DFT results

When an ordered monolayer of the phosphonic acid C6H7O3P (R-PO(OH)2 → RPO3H* + ½ H2, R = phenyl) on bare (110)-oriented niobium surface is calculated with BEEF-vdW on rev-vdW-DF2 geometries (remark: not checked against measurements; a small difference, which magnifies errors; at one density or more, a packing that reacted further is lower, so the layer may not last), the ΔE per added molecule (4.34 → 5.21 molecules/nm², ΔE < 0 favorable) is 2.0 eV.
We ran DD-PBE0 on HSE06 geometries on Mn on In's site in zinc-blende InP in F-43m (charge -1, spin 5/2, about Td symmetry, nucleus: In with 4 P at 2.55 to 2.56 Å, 7.22 Å from the atom with the most spin, mean of 12 alike) and found that its site spin magnetisation (Voronoi-cell integration) is 0.000 electrons.
When an intermediate of the gas-phase oxidative addition Mo(CO)5 + GeH4 → MoH(GeH3)(CO)5 (singlet, with both the old and the new bonds) is calculated with ωB97X-D3(BJ), the molar entropy at 298 K and 1 bar referenced to the isolated reactants is -133.4 J/(mol K) and the overall charge on the first reactant's atoms by Hirshfeld (stockholder) partitioning is -0.04 e.
We ran optB88-vdW//rev-vdW-DF2 on the reaction Al(CH3CH(CH2)CH3)2(acac)* → Al(CH3CH(CH2)CH3)(acac)* + CH3CH(CH2)CH3* on Al-terminated NiAl(100) (acac: acetylacetonate) (remark: this method puts whole depositions too far uphill) and found that its ΔEr (each adsorbed species calculated separately) is -0.73 eV.
When a Si_Ge-Al_Ge pair in hexagonal GeO2 (charge 0, spin 1/2, about C1 symmetry, nucleus: Ge with 4 O at 1.72 to 1.82 Å, 1.82 Å from the atom with the most spin) is calculated with PBEsol on HSE06 geometries (remark: HSE06, which gave the structure, may spread the hole too far), the nuclear quadrupole coupling constant CQ of ⁷³Ge is -24.7 MHz and the site spin magnetisation (Voronoi-cell integration) is -0.005 electrons.
We ran LAK on r²SCAN geometries on an O atom (bonded to 3 In and 1 Ga; 3.30 Å from the defect) at an O vacancy holding two H (charge +2; as one H on metal and a hydroxyl; the missing O was bonded to 2 In and 2 Ga; nearest metals Ga at 1.9 Å, In at 2.2 Å, In at 2.3 Å, Ga at 3.3 Å and Ga at 3.5 Å) in amorphous InGaO_x (In/Ga = 2/1) (remark: such values missed their lab check; a learned potential made the glass) and found that its ¹⁷O quadrupole coupling constant (C_Q) is 2.73 MHz.
When the second transition state in the aqueous cleavage of the W-N bond of WO2(OH)-NHWO2OH (a cluster model of the oxidised surface of a nitride of W) by HF2⁻ (3 further explicit waters, etchant at 1 mol/L, a path on which the metal first binds the new group; at this point: W-N breaks) is calculated with ωB97M-V/SMD//B3LYP-D4, the Wiberg bond order (WBO) of the tungsten–nitrogen bond to the leaving group is 0.04, the central W atomic charge (IAO) is 2.12 e and the charge of the departing N atom in the intrinsic atomic orbital basis is -0.93 e.
When the oxidative addition RhH(CO)3(g) + PH3(g) → RhH2(PH2)(CO)3(g) is calculated with transition-state theory with Eckart tunneling on PW6B95-D3(BJ)//ωB97X-D3(BJ) (remark: the same calculation in ωB97M-V missed its lab check on rates; may be far slower at low pressure), the log₁₀ of the second-order rate constant (cm³ molecule⁻¹ s⁻¹) in the infinite-pressure limit at 100 °C is -16.1, the log₁₀ of the second-order rate constant (cm³ molecule⁻¹ s⁻¹) in the infinite-pressure limit at 200 °C is -15.6, the log₁₀ of the second-order rate constant (cm³ molecule⁻¹ s⁻¹) in the infinite-pressure limit at 300 °C is -15.2 and the log₁₀ of the second-order rate constant (cm³ molecule⁻¹ s⁻¹) in the infinite-pressure limit at 400 °C is -14.9.
We ran r²SCAN ΔSCF on HSE06 geometries on an added C atom (bonded to 4 C at 1.65 to 1.71 Å; 3.7 Å into the 4H-SiC from the interface) at C on Si's site (charge 0; 3.7 Å into the 4H-SiC from the interface) in a stack of 4H-SiC(11-20) surface covered with nitrided SiO2 (remark: atoms' shifts narrowly missed their lab check; one small model of the interface) and found that its C 1s core-level shift relative to the mean binding energy inside defect-free 4H-SiC is 3.52 eV.
We ran r²SCAN+rVV10 on the band of the bend of NH bonded to two Si (the 2nd highest in wavenumber of 3 such; 2 modes per cell) at the reacting site after the step N-H* + Si(nPr)Cl3 → N-Si(nPr)Cl2* + HCl on β-Si3N4(0001) with 6.0 NH2/nm² and 6.0 NH/nm² (A_cell = 1.5 nm²) (remark: such values missed their lab check in r2SCAN+rVV10; the product may have lower forms) and found that its lower end of the band's harmonic frequency range is 1186 cm⁻¹, its highest harmonic frequency in the band is 1216 cm⁻¹, its harmonic vibrational frequency for an electric field normal to the surface is 1189 cm⁻¹ and its IR frequency in the harmonic approximation, with the E-field along the surface is 1196 cm⁻¹.
We ran HSE06 on Ir_Hf in m-HfO2 (charge -2, spin 1/2, about C1 symmetry, nucleus: Hf with 7 O at 2.05 to 2.27 Å and 1 Ir at 2.85 Å, 2.85 Å from the atom with the most spin) (remark: hardly checked against measurements for such a metal; this charge is never the stable one; the isotropic part lacks core polarization) and found that its ¹⁷⁷Hf principal hyperfine coupling constant (smallest in magnitude) is -4.54 MHz, its ¹⁷⁷Hf HFC principal value Aii (second largest in magnitude) is -5.28 MHz and its largest-magnitude principal value of the ¹⁷⁷Hf hyperfine tensor is -6.17 MHz.
When Pt_Ga in GaN (charge -1, spin 1, about C3v symmetry, nucleus: Ga with 4 N at 1.93 to 1.95 Å, 6.38 Å from the atom with the most spin, mean of 6 alike) is calculated with DD-PBE0 on HSE06 geometries, the site spin magnetisation (Voronoi-cell integration) is 0.001 electrons.
When the aqueous half-reaction [VO3F]²⁻ + H2O + H⁺ + e⁻ ⇌ [VOF(OH)3]²⁻ is calculated with PBE0-D3(BJ)/SMD//B3LYP-D4 with 12 explicit outer waters (remark: the method's mean absolute error on like measurements is 0.19 V), the standard half-cell reduction potential versus SHE is 0.40 V.
We ran LAK with a full core hole on r²SCAN geometries on an O atom (neighbours Ga at 1.83 Å (which has 4 O), Zn at 2.00 Å (4 O), In at 2.11 Å (5 O); 2.72 Å from the defect) at an O vacancy (charge 0; the missing O was bonded to 2 In and 2 Zn; nearest metals Zn at 1.8 Å, In at 1.9 Å, Zn at 2.1 Å, In at 2.4 Å and Ga at 3.4 Å) in amorphous indium gallium zinc oxide with an atomic ratio of In:Ga:Zn = 4:2:3 (1 eV broadening, energies calibrated against the measured ZnO peak) (remark: such values missed their lab check; a learned potential made the glass) and found that its O K-edge onset energy (σ = 0.25 Mb) is 530.98 eV, its O K-edge absorption centroid position in the 528–548 eV window is 538.87 eV, its energy of the 1st of 5 peaks in the oxygen K-edge X-ray absorption spectrum is 534.4 eV, its O K-edge XAS peak position (peak 2 of 5) is 538.1 eV, its O K-edge XANES peak position (peak 3 of 5) is 539.8 eV and its O K-edge XAS peak position (4th of 5 peaks) is 542.4 eV.
We ran r²SCAN on an O atom (bonded to 3 Ga; 2.79 Å from the defect) at an O vacancy (charge 0; the missing O was bonded to 2 Ga and 1 Zn; nearest metals Ga at 1.6 Å, Ga at 1.6 Å, Zn at 2.3 Å, Ga at 2.9 Å and Ga at 3.2 Å) in amorphous GaZnO_x (Ga/Zn = 5/1) (remark: such values missed their lab check; a learned potential made the glass) and found that its ¹⁷O quadrupole coupling constant (C_Q) is 5.52 MHz and its EFG asymmetry parameter η is 0.29.
When In solute in WN in Pm-3m, no. 221 (Δμi ≤ 0 and vacancy E_f ≥ 0 as the only bounds on the rich limits, no limits from other compounds) is calculated with RPBE on r²SCAN geometries (remark: not checked against measurements), the equilibrium activation energy for diffusion by the interstitial mechanism, relative to its most stable site (W-rich limit) is 5.94 eV and the equilibrium activation energy for diffusion by the interstitial mechanism, relative to its most stable site (N-rich limit) is 6.41 eV.
When a Zn atom (bonded to 5 O; 2.86 Å from the defect) at an O vacancy with one H 2.7 Å away (charge -1; as H on metal; the missing O was bonded to 1 In and 2 Zn; the metals nearest to the vacant site are Zn at 1.2 Å, Zn at 1.8 Å, In at 2.3 Å, Ga at 2.9 Å and Ga at 2.9 Å) in amorphous InGaZnO4 is calculated with r²SCAN (remark: not checked against measurements; a learned potential made the glass; metals trap two of the electrons, and in HSE06 such forms are almost never as stable as charge +1; without the cell's charged background, about 0.2 eV higher per unit of positive charge; with the core hole its sign may differ), the initial-state ΔBE(Zn 1s) vs. the Zn mean in the defect-free film is -0.15 eV and the Zn 1s binding energy shift without final-state effects, relative to the same atom in the absence of the defect is -0.02 eV.
We ran optB88-vdW//rev-vdW-DF2 on the reaction H2* → 2 H* on Si-terminated tetragonal WSi2(112) precovered with 7.2 F per nm² (1.24 nm² cell) (remark: not checked against measurements; the surface itself rearranges; may include a further rebuilding of the surface) and found that its ΔEr (each adsorbed species calculated separately) is -0.41 eV.
We ran HSE06 on r²SCAN geometries on an O atom (bonded to 2 Ga and 1 Zn at 1.83 to 1.94 Å) in amorphous In-Ga-Zn oxide (In:Ga:Zn = 1:4:1) (defect-free, quenched sample 6) (remark: such values missed their lab check; a learned potential made the glass) and found that its ¹⁷O quadrupole coupling constant (C_Q) is 5.05 MHz.
We ran r²SCAN on HSE06 geometries on a V_Al-C_Al pair in α-Al2O3 (charge +1, spin 3/2, about C1 symmetry, nucleus: O with 4 Al at 1.86 to 2.04 Å, 9.98 Å from the atom with the most spin) (remark: a state with opposed spins is lower; the ground state is unsure; in a test radical the isotropic part was over 25% off the all-electron value) and found that its isotropic ¹⁷O HFCC is -10.4 MHz and its anisotropic ¹⁷O hyperfine coupling constant b (A∥ = a + 2b) is -8.07 MHz.
When an O vacancy holding one H (charge 0; as H on metal; the missing O was bonded to 1 In and 2 Ga; nearest metals Ga at 1.8 Å, Ga at 2.3 Å, Ga at 3.1 Å, In at 3.4 Å and Ga at 3.5 Å) in amorphous indium gallium zinc oxide with an atomic ratio of In:Ga:Zn = 1:2:1 is calculated with HSE06 (remark: not checked against measurements; a learned potential made the glass), the E(q) − [E(q+1) + E(q−1)]/2 (positive means charge state q is never stable) is 0.77 eV.
We ran rev-vdW-DF2 on Al(C2H5)2(dmap) adsorbed on Al/Cu-terminated η2-CuAl(001) (axes b < c < a) (dmap: 1-dimethylamino-2-propoxide) and found that its shortest Al–Cu bond length between adsorbate and surface is 2.40 Å, its nearest-neighbor distance from adsorbate Al to surface Al is 2.72 Å, its shortest C–Al bond length between adsorbate and surface is 2.30 Å, its shortest O–Al bond length between adsorbate and surface is 1.91 Å, its shortest N–Al bond length between adsorbate and surface is 2.20 Å and its longest Al–C bond in the adsorbed species is 2.14 Å.
We ran r²SCAN on HSE06 geometries on a H_i-V_N pair in BN in F-43m, no. 216 (charge +1, spin 1/2, about C3v symmetry, nucleus: N with 4 B at 1.54 to 1.56 Å, 2.21 Å from the atom with the most spin, mean of 3 alike) and found that its site spin magnetisation (Voronoi-cell integration) is 0.012 electrons.
When the (20-21)[1-210] symmetric tilt grain boundary in hcp Ru (pulled along its normal at 0 K with the lateral lattice held, 44-site bicrystal 2.7 Å across at its narrowest with boundaries 13 Å apart) is calculated with GGA-PBEsol (remark: not checked against measurements), the Δσ_ITS relative to the perfect crystal pulled along the same direction in its primitive cell is -24.2 %.